DFT results

YTi(PO4)2 [C2] was studied in r²SCAN+U, where its mean combined spin moment of each Ti atom and the polarization it induces equals 1 μ_B.